RPBE gives interstitial C at the 104° (2 $\bar{3}$ 5)/($\bar{1}$ 0 $\bar{1}$) asymmetric grain boundary in MnP-type NiSi (site ranked 2 of 147 from the most stable by a learned potential, 0.79 solute atoms per nm²) (remark: not checked against measurements; may depend on the cell's size) an energy of segregation from the most favourable site in bulk NiSi (negative if exothermic) of -1.48 eV.